Relaxed structures from a DFT study of interstitial H in amorphous In-Mg oxide (In:Mg = 5:1)

They can include metastable forms and reference structures, such as a clean host or a free molecule. Learned potentials proposed many of the starting structures, and made any amorphous part.

A periodic cell (HIn50Mg10O85, charge -1), relaxed in r2SCAN:
146
Lattice="12.3236 0 0 0 12.3236 0 0 0 12.3236" pbc="T T T"
O 4.393 5.546 0.003
O 6.5 7.442 0.136
H 10.067 9.467 0.313
O 8.883 1.619 0.483
In 6.425 5.291 0.47
O 11.321 6.543 0.524
In 1.13 6.561 0.468
O 9.152 9.269 0.563
O 3.356 2.877 0.796
O 10.846 11.358 0.756
O 12.026 3.336 1.178
In 11.804 0.825 1.419
O 6.471 3.364 1.465
O 2.104 10.163 1.481
O 4.116 0.312 1.594
O 1.523 1.205 1.635
O 4.104 7.743 1.654
In 12.255 9.718 1.713
Mg 6.022 11.861 1.681
O 9.111 5.087 1.778
O 1.794 5.34 1.994
O 8.282 11.614 2.024
O 0.881 7.813 2.179
Mg 6.123 8.015 2.183
O 6.062 10.035 2.245
In 1.738 3.255 2.261
In 10.059 7.002 2.252
In 4.784 2.275 2.439
In 3.878 5.756 2.378
O 6.055 5.883 2.497
In 8.604 1.212 2.759
O 8.192 7.824 2.845
O 0.23 11.456 2.833
In 2.414 11.906 2.752
In 10.908 3.759 2.909
In 2.7 8.655 2.946
In 8.897 9.887 2.913
O 6.448 1.066 2.996
O 10.769 8.872 2.983
O 10.739 1.373 3.084
O 3.645 3.861 3.284
In 7.46 4.522 3.273
O 11.082 5.802 3.614
Mg 0.854 6.255 3.64
O 9.013 3.167 3.704
O 0.451 3.501 3.916
O 3.486 10.38 4.015
O 2.928 6.786 4.112
O 5.63 8.141 4.215
In 5.629 10.273 4.238
In 11.803 12.294 4.564
O 4.228 1.645 4.68
O 7.711 9.82 4.662
O 10.22 10.847 4.739
O 1.703 0.088 4.763
O 6.171 3.596 4.759
O 1.099 8.858 4.756
O 8.376 0.754 4.976
In 7.689 7.711 4.968
O 8.202 5.599 5.069
In 6.301 1.464 5.21
Mg 4.08 3.69 5.211
In 11.394 9.163 5.248
In 9.544 2.415 5.64
O 0.425 5.961 5.622
In 4.431 7.178 5.564
In 10.466 5.954 5.717
In 2.149 10.441 5.745
O 6.105 11.668 5.793
O 11.437 1.502 5.893
O 9.707 7.874 5.86
In 0.546 3.9 5.993
In 8.492 11.148 6.039
In 2.77 1.206 6.177
O 10.753 4.009 6.324
O 2.46 3.261 6.413
In 6.776 4.789 6.448
O 4.594 5.257 6.373
Mg 1.446 7.429 6.408
O 0.094 10.937 6.505
O 6.423 7.207 6.639
O 3.217 8.648 6.561
O 7.825 2.728 6.835
O 12.054 8.158 7.135
O 3.157 11.678 7.209
O 5.075 1.707 7.369
O 8.17 9.623 7.589
O 9.526 12.057 7.64
In 5.214 11.904 7.674
In 11.584 0.65 7.764
O 1.396 1.282 7.981
Mg 9.454 7.976 7.987
O 9.664 5.775 8.146
O 2.392 6.705 8.156
In 6.428 8.55 8.231
In 8.284 1.319 8.33
Mg 4.257 5.692 8.338
In 12.216 9.775 8.34
Mg 10.787 4.088 8.442
O 0.443 4.256 8.388
O 6.4 4.716 8.514
Mg 2.034 3.07 8.582
O 5.053 10.028 8.649
O 10.345 2.136 8.677
In 3.356 8.614 8.712
O 6.909 12.128 8.888
In 5.473 2.848 9.052
O 3.664 4.048 9.167
Mg 8.768 10.777 9.157
O 12.247 11.67 9.213
O 7.812 7.562 9.323
O 1.845 9.852 9.324
In 2.15 12.073 9.254
In 0.861 6.087 9.406
O 4.835 7.323 9.448
O 10.411 9.2 9.367
In 8.095 5.512 9.515
O 7.879 2.338 10.079
O 4.011 0.191 10.201
O 9.643 12.038 10.536
In 5.641 11.17 10.617
O 2.042 2.361 10.66
O 10.739 3.905 10.707
In 11.338 7.74 10.71
In 9.852 1.888 10.825
O 7.563 10.191 10.759
O 9.474 6.811 11.046
O 5.248 2.816 11.075
In 11.698 11.474 11.176
In 3.442 3.989 11.299
O 1.44 5.016 11.272
In 8.007 8.27 11.333
O 7.839 4.664 11.428
O 4.301 9.716 11.391
O 1.605 11.799 11.409
In 0.305 3.217 11.457
O 2.32 7.699 11.477
O 11.714 1.305 11.632
In 2.196 9.796 11.693
In 4.454 7.641 11.752
O 12.221 9.389 11.832
In 6.975 2.198 12.022
In 2.998 0.973 12.121
O 6.55 0.063 12.165
In 9.857 5.077 12.167
In 8.605 11.56 12.291

A periodic cell (HIn50Mg10O85, charge -1), relaxed in HSE06:
146
Lattice="12.3236 0 0 0 12.3236 0 0 0 12.3236" pbc="T T T"
O 4.474 5.532 0.003
O 6.497 7.485 0.145
H 10.016 9.485 0.355
O 8.854 1.604 0.503
In 6.549 5.35 0.518
In 1.091 6.542 0.478
O 11.309 6.413 0.641
O 9.081 9.367 0.557
O 3.359 2.857 0.781
O 10.912 11.33 0.774
O 12.104 3.281 1.255
O 6.464 3.366 1.409
In 11.852 0.774 1.456
O 2.093 10.155 1.484
O 4.118 0.312 1.58
O 8.764 5.295 1.61
O 1.555 1.182 1.665
O 4.108 7.749 1.653
In 12.249 9.708 1.725
Mg 6.011 11.861 1.677
O 1.819 5.33 1.985
O 8.324 11.623 2.043
O 0.879 7.806 2.18
Mg 6.117 8.029 2.198
In 1.793 3.242 2.279
In 9.996 6.958 2.267
O 6.074 10.053 2.265
In 4.804 2.285 2.381
In 3.895 5.76 2.356
O 6.029 5.88 2.535
In 8.617 1.227 2.734
In 2.43 11.889 2.76
O 8.177 7.853 2.889
In 2.697 8.646 2.933
In 8.884 9.886 2.931
O 0.244 11.427 2.875
O 6.452 1.08 2.957
In 11.045 3.62 3.013
O 10.744 8.839 2.959
O 10.766 1.357 3.096
O 3.685 3.854 3.255
In 7.462 4.529 3.269
O 10.998 5.688 3.578
Mg 0.866 6.255 3.607
O 9.054 3.192 3.651
O 0.565 3.485 3.984
O 3.485 10.365 4.004
O 2.936 6.789 4.093
O 5.626 8.157 4.231
In 5.629 10.267 4.243
In 11.829 12.248 4.611
O 4.211 1.644 4.669
O 6.203 3.552 4.748
O 7.711 9.836 4.69
O 1.725 0.084 4.77
O 1.093 8.871 4.752
O 10.232 10.814 4.766
O 8.347 0.775 4.966
In 7.673 7.726 4.99
In 6.267 1.421 5.137
O 8.169 5.597 5.074
Mg 4.083 3.67 5.187
In 11.392 9.128 5.236
In 9.526 2.414 5.631
O 0.392 6.008 5.568
In 4.421 7.181 5.551
In 10.417 5.91 5.671
In 2.159 10.444 5.733
O 9.707 7.833 5.849
O 6.076 11.673 5.774
O 11.363 1.438 5.905
In 0.601 3.994 6.04
In 8.513 11.163 6.046
In 2.766 1.215 6.182
O 10.788 3.994 6.295
O 4.598 5.257 6.331
O 2.475 3.262 6.432
In 6.756 4.75 6.42
Mg 1.426 7.454 6.396
O 3.209 8.644 6.55
O 0.122 10.948 6.494
O 6.405 7.23 6.644
O 7.895 2.782 6.885
O 12.043 8.184 7.12
O 3.16 11.687 7.203
O 5.052 1.706 7.351
O 8.185 9.632 7.589
In 5.215 11.91 7.656
O 9.494 12.092 7.658
In 11.577 0.683 7.796
O 1.398 1.281 7.999
Mg 9.474 7.985 7.978
O 2.377 6.714 8.146
O 9.653 5.743 8.157
In 6.448 8.558 8.237
Mg 4.243 5.695 8.312
In 12.233 9.804 8.305
In 8.281 1.354 8.366
Mg 10.789 4.082 8.439
O 0.445 4.286 8.367
O 6.345 4.686 8.466
Mg 2.006 3.063 8.627
O 5.067 10.03 8.619
O 10.368 2.143 8.727
In 3.369 8.62 8.691
O 6.874 12.183 8.886
In 5.384 2.847 9.016
O 3.627 4.074 9.182
Mg 8.779 10.789 9.157
O 12.244 11.677 9.216
In 2.15 12.053 9.247
O 7.826 7.553 9.319
O 10.444 9.223 9.32
O 1.849 9.845 9.297
In 8.027 5.503 9.422
In 0.893 6.082 9.433
O 4.826 7.325 9.423
O 7.94 2.325 10.141
O 3.987 0.164 10.215
In 11.377 7.798 10.646
In 5.626 11.157 10.602
O 9.657 12.021 10.579
O 2.03 2.376 10.691
O 7.539 10.187 10.706
O 10.762 3.897 10.787
In 9.876 1.885 10.877
O 5.234 2.765 11.025
O 9.55 6.964 11.111
In 11.712 11.473 11.185
In 3.472 3.998 11.321
O 7.835 4.769 11.326
O 1.449 5.01 11.284
In 7.994 8.29 11.329
O 4.287 9.686 11.357
O 1.607 11.775 11.403
In 0.312 3.218 11.53
O 2.315 7.682 11.52
O 11.723 1.298 11.685
In 2.198 9.777 11.702
In 4.452 7.619 11.761
O 12.232 9.377 11.828
In 6.949 2.168 12.004
In 2.986 0.959 12.113
In 9.809 5.155 12.119
O 6.548 0.032 12.16
In 8.59 11.554 12.302

A periodic cell (In50Mg10O85), relaxed in r2SCAN:
145
Lattice="12.3236 0 0 0 12.3236 0 0 0 12.3236" pbc="T T T"
O 4.316 5.489 0.029
O 6.289 7.401 0.232
O 8.999 9.382 0.187
In 6.353 5.248 0.435
O 11.138 6.744 0.397
O 8.924 1.625 0.463
In 0.983 6.634 0.51
O 10.878 11.502 0.743
O 3.425 2.856 0.794
O 12.095 3.324 1.158
In 11.884 0.916 1.408
O 6.469 3.322 1.419
O 2.093 10.124 1.524
O 4.18 0.244 1.571
Mg 6.101 11.819 1.627
O 1.599 1.228 1.697
O 9.171 5.026 1.715
O 3.973 7.721 1.691
In 12.171 9.798 1.723
O 1.742 5.352 1.954
O 8.293 11.635 1.988
O 0.686 7.809 2.249
Mg 5.979 7.894 2.192
O 6.21 9.954 2.231
In 1.755 3.268 2.272
In 10.005 6.977 2.292
In 3.809 5.728 2.391
In 4.788 2.234 2.452
O 5.977 5.789 2.487
In 8.5 9.705 2.574
In 2.466 11.873 2.749
In 8.67 1.194 2.751
In 10.889 3.752 2.833
O 8.06 7.641 2.765
O 10.537 8.966 2.83
O 0.255 11.503 2.815
O 6.496 1.039 2.933
In 2.552 8.594 3.009
O 10.799 1.456 3.076
In 7.437 4.481 3.223
O 3.62 3.831 3.296
O 11.049 5.771 3.576
O 9.01 3.173 3.712
Mg 0.818 6.055 3.685
O 0.455 3.695 3.909
O 3.506 10.332 4.031
O 2.868 6.718 4.145
O 5.575 8.075 4.201
In 5.626 10.196 4.234
In 11.894 0.04 4.553
O 4.25 1.564 4.597
O 7.744 9.766 4.591
O 1.748 0.113 4.733
O 6.161 3.492 4.697
O 1.021 8.934 4.728
O 10.36 10.973 4.805
O 8.429 0.731 4.92
In 7.595 7.649 4.974
In 11.249 9.152 4.992
In 6.332 1.379 5.106
O 8.101 5.531 5.078
Mg 4.096 3.656 5.222
In 9.586 2.381 5.629
In 10.383 5.877 5.638
In 4.38 7.14 5.61
O 9.64 7.772 5.559
O 0.323 5.992 5.669
In 2.119 10.471 5.738
O 6.188 11.612 5.767
O 11.511 1.558 5.902
In 8.592 11.114 5.919
In 0.514 3.919 6.037
In 2.8 1.225 6.17
O 2.443 3.279 6.363
O 10.705 4.007 6.402
In 6.816 4.538 6.418
O 4.695 5.221 6.415
Mg 1.133 7.589 6.411
O 3.09 8.547 6.547
O 6.318 7.402 6.715
O 0.271 11.038 6.68
O 7.824 2.577 6.824
O 11.67 8.407 6.93
O 3.149 11.667 7.186
O 4.847 1.769 7.269
O 8.515 9.499 7.508
In 5.158 11.921 7.543
O 9.544 11.993 7.605
In 11.694 0.56 7.723
Mg 9.909 8.001 7.725
O 1.442 1.312 7.99
O 9.606 5.923 8.119
In 6.727 8.772 8.237
In 8.468 1.249 8.362
O 0.553 4.379 8.398
O 1.363 7.636 8.418
In 0.128 9.627 8.425
Mg 2.073 3.087 8.525
Mg 10.874 4.194 8.499
O 6.466 4.469 8.494
Mg 4.809 5.584 8.452
O 5.091 10.023 8.518
In 3.347 8.748 8.64
O 10.462 2.125 8.679
O 6.589 0.297 8.885
In 5.77 2.409 9.034
Mg 9.158 10.617 9.102
O 3.403 4.396 9.189
O 12.264 11.619 9.242
In 2.16 12.162 9.297
In 1.821 5.939 9.414
O 10.564 9.152 9.408
In 8.015 5.623 9.461
O 3.924 6.989 9.533
O 2.003 10.05 9.466
O 6.726 7.239 9.63
O 7.942 2.311 10.075
O 7.429 10.029 10.108
O 4.013 0.221 10.274
In 5.631 11.176 10.524
O 9.658 12.04 10.472
O 2.068 2.413 10.652
O 10.723 4.007 10.677
In 9.905 1.951 10.822
O 9.171 6.947 10.893
O 5.3 2.815 10.968
In 11.784 11.588 11.193
In 3.503 3.922 11.275
O 1.37 5.132 11.31
In 7.565 8.33 11.304
O 4.361 9.633 11.323
In 0.314 3.318 11.403
O 7.774 4.664 11.375
In 10.617 8.398 11.37
O 1.624 11.872 11.503
O 11.76 1.398 11.596
O 2.159 7.76 11.572
In 2.247 9.859 11.726
In 4.264 7.55 11.758
O 12.276 9.524 11.889
In 7.003 2.156 12.015
In 9.726 5.213 12.042
O 6.661 12.269 12.074
In 3.031 0.983 12.161
In 8.783 11.603 12.301
